Q: What does GGA-PBE give for RbTlSnF6 (rubidium thallium tin fluoride) (space group P3m1) (on the lattice of CsTlSnF6) (remark: doubtful)?
A: The mh* (harmonic average over directions) is 3.102 m0.

Q: What does LDA give for Pb3ZrHf2O9 (lead zirconium hafnium oxide) (space group Cmmm) (remark: doubtful)?
A: The mh* (harmonic average over directions) is 0.506 m0.

Task: estimate the GGA-PBEsol result for Li2TiMoO6 (lithium titanium molybdenum oxide) (space group R3).
Answer: mh* (harmonic average over directions) 1.940 m0

Q: What does LDA give for Ta3VO10 (space group Pm) (+3.6% biaxial strain in the (001) plane) (remark: doubtful)?
A: The mh* (harmonic average over directions) is 3.043 m0 and the strain energy per atom is 32.22 meV atom⁻¹.

Q: What does GGA-PBEsol give for SrSc2SnO6 (strontium scandium tin oxide) (space group R32) (remark: doubtful)?
A: The mh* (harmonic average over directions) is 1.541 m0.

Task: estimate the rev-vdW-DF2 result for indium monosulfide (InS) (space group C2/m).
Answer: mh* (harmonic average over directions) 0.312 m0

Task: estimate the LDA result for Bi2OSCl2 (space group P-4m2).
Answer: mh* (harmonic average over directions) 0.720 m0

Q: What does revPBE+D3 give for Al6PAs5 (space group P3m1)?
A: The mh* (harmonic average over directions) is 0.274 m0.

Q: What does RPBE give for ScAlN2 (scandium aluminum nitride) (space group P-6m2)?
A: The mh* (harmonic average over directions) is 0.377 m0.

Q: What does GGA-PBEsol give for high quartz (silica) (-1% uniaxial strain along [0001]) (remark: doubtful)?
A: The mh* (harmonic average over directions) is 3.070 m0.

Task: estimate the GGA-PBEsol result for ScPb2TaO6 (scandium lead tantalum oxide) (space group Pmm2) (remark: doubtful).
Answer: mh* (harmonic average over directions) 0.698 m0

Q: What does GGA-PBE give for Y2Al3BN6 (space group P3m1) (on the lattice of Sc2Al3BN6)?
A: The mh* (harmonic average over directions) is 0.791 m0.

Task: estimate the GGA-PBE result for Zn2SeTe (space group P3m1).
Answer: mh* (harmonic average over directions) 0.204 m0

Q: What does GGA-PBEsol give for LiFeZr2O6 (lithium iron zirconium oxide) (space group Amm2) (remark: not the ground state; doubtful)?
A: The mh* (harmonic average over directions) is 2.055 m0.

Task: estimate the r²SCAN result for Ba2LaTaO6 (barium lanthanum tantalum oxide) (space group Pmm2) (at 2 GPa) (remark: doubtful).
Answer: mh* (harmonic average over directions) 2.654 m0

Task: estimate the GGA-PBEsol result for Cd2Zn2SSe3 (space group Pm).
Answer: mh* (harmonic average over directions) 0.246 m0